HSE06@PBE predicts that ordered CdS0.75Se0.25 (P3m1, No. 156) has a theoretical min. direct gap of 1.637 eV.
PBE predicts that Sn2HfBa3O9 (Cmmm, No. 65) has a mass density of 7.306 g/cm3, a mean NN distance of 2.264 Å, a length of lattice vector a of 5.919 Å, a unit-cell parameter b of 17.76 Å, a c-axis length of 4.204 Å and a mean bond length between the Sn site and its 6 nearest neighbours of 2.097 Å.
r²SCAN predicts that Mo5ZrN6 (C2/m, No. 12) ((001)-plane biaxial strain: +0.8%) has a length of lattice vector a of 15.11 Å, a unit-cell parameter b of 2.927 Å, a c-axis length of 5.698 Å, a mass density of 8.637 g/cm3, a mean NN distance of 2.169 Å and a shortest bond length from N to its first coordination sphere of 2.148 Å.
PBE predicts that InAu2 (P63/mmc, No. 194) (at p = 10 GPa) has a density of electronic states g(E) within roughly 0.2 eV on either side of the Fermi level of 0.233 states/eV per atom.
PBEsol gives Si2GeSb4 (P21/m) an enthalpy of formation of 0.35 eV per atom.
BLYP gives L12 Co3Ta (Pm-3m, No. 221) ((110)-plane biaxial strain: +1.5%) a density of electronic states g(E) within roughly 0.2 eV on either side of the Fermi level of 1.073 states/eV per atom, an average electron speed at the Fermi level of 2.385 10⁵ m/s, an E_strain of 7.451 meV atom⁻¹ and an average in-plane normal stress (+ tensile, − compressive) of 6.165 GPa.
PBE predicts that AlV (P4/mmm, No. 123) has a softest optical mode frequency at q = 0 (negative if unstable) of 252.5 cm^-1.
PBE predicts that InLaAs (I41md, No. 109) has a volume per atom of 28.2 Å³/atom.